a (010)-oriented TaYN2 surface (Pnma) (6.4 Å thick film) was studied in HSE (remark: doubtful: it includes the strain energy of another functional's geometry), where its E_surf equals 2.07 J m-2.
a (010)-oriented AlNaSe2 surface (C2/c) (8.8 Å thick film) was studied in MS1 (remark: doubtful: it includes the strain energy of another functional's geometry), where its E_surf equals 0.12 J m-2.
a (111)-oriented Mg2C surface (Fm-3m) (9.4 Å thick film) was studied in SCAN (remark: doubtful: it includes the strain energy of another functional's geometry), where its E_surf equals 1.00 J m-2.
The (010) surface of LaYIrGa (Amm2) (10.4 Å film) was studied in BEEF-vdW (remark: doubtful: it includes the strain energy of another functional's geometry), where its E_surf equals 1.02 J m-2.
Within r²SCAN, a (100)-oriented Ti8Si surface (I4/mmm) (17.2 Å thick film) is found to have an E_surf of 2.09 J m-2.
a (10-10)-oriented Ga2Co2Ge surface (P-3m1) (10.2 Å thick film) was studied in GGA-PBEsol, where its E_surf equals 1.98 J m-2.
The (101) face of stishovite (SiO2) (P42/mnm) (9.0 Å thick film) was studied in MACE-MPA-0 (machine-learned potential), where its E_surf equals 1.65 J m-2. Experiment gives SiO2 (amorphous) a mean surface energy of 0.259 J/m² (296 K, surface enthalpy, dried precipitated silica gel, heat of solution calorimetry).
a (100)-oriented Ga5Mn2Ti surface (I4/mmm) (3.8 Å thick film) was studied in vdW-DF-C09 (remark: doubtful: it includes the strain energy of another functional's geometry), where its E_surf equals 1.85 J m-2.
a (11-20)-oriented NiCsBr3 surface (P63/mmc) (14.8 Å thick film) was studied in LDA (remark: doubtful: it includes the strain energy of another functional's geometry), where its E_surf equals 0.22 J m-2.
Within mBEEF, a (110)-oriented Cu4NiRh surface (P4/mmm) (7.3 Å thick film) (remark: doubtful: it includes the strain energy of another functional's geometry) is found to have an E_surf of 1.72 J m-2.
Within optB88-vdW, a (010)-oriented Hf5C4N surface (Immm) (9.2 Å thick film) (remark: doubtful: it includes the strain energy of another functional's geometry) is found to have an E_surf of 2.03 J m-2.
Within optB88-vdW, a (10-10)-oriented Ga3RhCa3Ge2 surface (P-62m) (11.9 Å thick film) (remark: doubtful: it includes the strain energy of another functional's geometry) is found to have an E_surf of 1.03 J m-2.
a (110)-oriented Ag4Zr surface (I4/m) (9.2 Å thick film) was studied in MACE-MPA-0 (machine-learned potential), where its E_surf equals 0.96 J m-2.
The (100) surface of LaSc2Ga4 (Immm) (6.1 Å film) was studied in GGA-PBEsol, where its E_surf equals 1.37 J m-2.
The (100) surface of SrPt2GaAl (I-4m2) (4.2 Å film) was studied in r2SCAN+SOC (remark: doubtful: it includes the strain energy of another functional's geometry), where its E_surf equals 1.16 J m-2.
a (100)-oriented ordered In0.5Ga0.5AlO3 surface (C2/c) (8.0 Å thick film) was studied in LDA (remark: doubtful: it includes the strain energy of another functional's geometry), where its E_surf equals 0.62 J m-2.
a (110)-oriented Zn2MgO3 surface (C2221) (12.9 Å thick film) was studied in HSE, where its E_surf equals 1.88 J m-2.
Within r²SCAN, a (100)-oriented ordered Cd0.5Hg0.5S0.5Se0.5 surface (Pmn21) (6.3 Å thick film) is found to have an E_surf of 0.28 J m-2.
a (11-20)-oriented CuAuY2Si2 surface (P-6m2) (8.3 Å thick film) was studied in PET-MAD-S 1.6 (machine-learned potential), where its E_surf equals 1.57 J m-2.
a (111)-oriented Al3Dy surface (Pm-3m) (7.3 Å thick film) was studied in GGA-PBEsol, where its E_surf equals 1.47 J m-2.
Within GGA-PBEsol, a (0001)-oriented Lu2O3 surface (R-3c) (9.8 Å thick film) is found to have an E_surf of 1.68 J m-2.
a (11-20)-oriented Al2NbHf3 surface (P-3m1) (9.5 Å thick film) was studied in GGA-PBEsol, where its E_surf equals 2.01 J m-2.
a (11-20)-oriented Ga2Cu2ScMg surface (P-3m1) (10.6 Å thick film) was studied in HSE (remark: doubtful: it includes the strain energy of another functional's geometry), where its E_surf equals 1.41 J m-2.
Within HSE, a (11-20)-oriented BiSn3Cu2Au2 surface (P3m1) (4.3 Å thick film) (remark: doubtful: it includes the strain energy of another functional's geometry) is found to have an E_surf of 0.62 J m-2.
a (001)-oriented CaCO3 surface (P-1) (12.5 Å thick film) was studied in HISS (remark: doubtful: it includes the strain energy of another functional's geometry), where its E_surf equals 0.39 J m-2. Experimentally, CaCO3 (R-3c) has a surface energy of 0.23 J/m² (experimental).
a (110)-oriented CuAg2 surface (Fmmm) (7.6 Å thick film) was studied in SevenNet-l3i5 (machine-learned potential), where its E_surf equals 1.07 J m-2.
Within PBEsol+SOC, a (010)-oriented GdSi surface (Pnma) (5.8 Å thick film) is found to have an E_surf of 1.30 J m-2.
a (11-20)-oriented ordered Nb2CSi0.5Ge0.5 surface (P-6m2) (8.0 Å thick film) was studied in HISS (remark: doubtful: it includes the strain energy of another functional's geometry), where its E_surf equals 2.66 J m-2.
Within GGA-PBEsol, a (100)-oriented ordered In0.4Ga0.6P0.8As0.2 surface (Imm2) (8.0 Å thick film) is found to have an E_surf of 0.73 J m-2.
Within r²SCAN, the (010) surface of Ru5Rh (Cm) (5.4 Å film) is found to have an E_surf of 3.44 J m-2.
Within SCAN+rVV10, a (110)-oriented SnCuScSe2Te surface (Cmcm) (11.3 Å thick film) (remark: doubtful: it includes the strain energy of another functional's geometry) is found to have an E_surf of 0.46 J m-2.
a (110)-oriented ZnYMgCa surface (P4mm) (5.0 Å thick film) was studied in HSE (remark: doubtful: it includes the strain energy of another functional's geometry), where its E_surf equals 0.76 J m-2.